First-principles data

3C-SiC (F-43m) by WC => E − E(P63mc) 0.30 meV/atom
cubic intermetallic ScAgNiGa (F-43m, #216) by HSE06 (remark: doubtful: it includes the strain energy of another functional's geometry) => E − E(P63mc) 54.11 meV/atom